Computed values

1. Al3Ni (Pnma, no. 62), Ni on the Al site, 4c sublattice of Al: r2SCAN + dilute-defect thermodynamics (remark: not checked against measurements) effective energy of formation of the defect at low temperature, stoichiometric crystal 1.51 eV
2. Al2Lu (Fd-3m), interstitial Lu, having pushed one Al off its site: r2SCAN + dilute-defect thermodynamics (remark: not checked against measurements; may not be converged with the cell's size) effective energy of formation of the defect at low temperature, stoichiometric crystal 5.07 eV
3. ZrSi2 (Cmcm, no. 63), Si self-interstitial: r2SCAN + dilute-defect thermodynamics (remark: not checked against measurements) effective energy of formation of the defect at low temperature, stoichiometric crystal 2.92 eV
4. Al3Hf (I4/mmm, no. 139), Al self-interstitial, tetragonal D0_22-ordered, space group I4/mmm (No. 139): r2SCAN + dilute-defect thermodynamics (remark: not checked against measurements; a host atom left its site as it relaxed) effective energy of formation of the defect at low temperature, stoichiometric crystal 0.97 eV
5. Hf2Si (I4/mcm, no. 140), Hf on the Si site: r2SCAN + dilute-defect thermodynamics (remark: not checked against measurements) effective energy of formation of the defect at low temperature, stoichiometric crystal 3.94 eV
6. HfSi2 (Cmcm, no. 63), substitutional Hf (Hf_Si) in the off-centre configuration, Wyckoff 4c site of Si, shortest interatomic distance 2.39 Å (to Si): PBEsol + dilute-defect thermodynamics (remark: not checked against measurements) effective energy of formation of the defect at low temperature, stoichiometric crystal 3.40 eV
7. MoSi2 (I4/mmm, no. 139), vacancy on the Si sublattice: RPBE + dilute-defect thermodynamics (remark: not checked against measurements; may not be converged with the cell's size) effective energy of formation of the defect at low temperature, stoichiometric crystal 2.17 eV
8. Al3Nb (I4/mmm, no. 139), vacancy on the Al sublattice, Al 4d site, D0_22 structure: RPBE + dilute-defect thermodynamics (remark: not checked against measurements) effective energy of formation of the defect at low temperature, stoichiometric crystal 2.06 eV
9. RhAl (Pm-3m, no. 221), vacancy on the Rh sublattice: RPBE + dilute-defect thermodynamics (remark: not checked against measurements) effective energy of formation of the defect at low temperature, stoichiometric crystal 0.76 eV
10. Al3Zr (I4/mmm, no. 139), vacancy on the Al sublattice, Al site, Wyckoff position 4d, Al3Zr-type (D0_23): PBEsol + dilute-defect thermodynamics (remark: not checked against measurements) effective energy of formation of the defect at low temperature, stoichiometric crystal 2.11 eV
11. CaSi (Cmcm, no. 63), Ca self-interstitial: r2SCAN + dilute-defect thermodynamics (remark: not checked against measurements) effective energy of formation of the defect at low temperature, stoichiometric crystal 3.89 eV
12. Al3V (I4/mmm, no. 139), vanadium self-interstitial, tetragonal D0_22-ordered, space group I4/mmm (No. 139): PBEsol + dilute-defect thermodynamics (remark: not checked against measurements; a host atom left its site as it relaxed; may not be converged with the cell's size) effective energy of formation of the defect at low temperature, stoichiometric crystal 4.89 eV
13. OsAl (Pm-3m, no. 221), Al self-interstitial: RPBE + dilute-defect thermodynamics (remark: not checked against measurements; a host atom left its site as it relaxed; may not be converged with the cell's size) effective energy of formation of the defect at low temperature, stoichiometric crystal 5.80 eV
14. Al6Re (Cmcm, no. 63), vacancy on the Al sublattice, aluminum site at Wyckoff position 8e: RPBE + dilute-defect thermodynamics (remark: not checked against measurements) effective energy of formation of the defect at low temperature, stoichiometric crystal 1.87 eV
15. IrAl (Pm-3m, no. 221), Ir self-interstitial: PBEsol + dilute-defect thermodynamics (remark: not checked against measurements; a host atom left its site as it relaxed; may not be converged with the cell's size; defects are too plentiful for the dilute model) effective energy of formation of the defect at low temperature, stoichiometric crystal 8.20 eV
16. Ru2Al3 (I4/mmm), Al vacancy, the 4e Al site: r2SCAN + dilute-defect thermodynamics (remark: not checked against measurements) effective energy of formation of the defect at low temperature, stoichiometric crystal 2.38 eV